Calculated properties

* B3SbAs2(010) [Imm2], d_slab = 10.5 Å: r2SCAN meta-GGA electron affinity 4.7 eV
* zinc silicon nitride(11-20) [R3m], d_slab = 7.6 Å: vdW-DF-cx electron affinity 4.2 eV
* gallium selenide, sheet: WC electron affinity 4.0 eV
* 4H-SiC [P63mc], (10-10) surface, 5.3 Å film, hydrogen-capped: PBE+D3(BJ) electron affinity 1.7 eV
* IGZO(11-20) [R3m], d_slab = 6.7 Å: DFT (PBEsol) electron affinity 5.0 eV
* beta-manganese pyrovanadate(110) [C2/m], d_slab = 10.2 Å: PBE+U electron affinity 4.3 eV; vs experiment: Mn2V2O7 (phase not stated): electron affinity = 3.9 eV (film, n-type, undoped, UPS and optical gap)
* cesium iodide(110) [Fm-3m], d_slab = 16.7 Å: DFT (PBEsol) electron affinity 1.6 eV; vs experiment: CsI (Pm-3m): electron affinity = 0.1 eV
* PbFCl-type lanthanum oxychloride(100), d_slab = 4.1 Å: HSE06@PBE (remark: doubtful) electron affinity 1.0 eV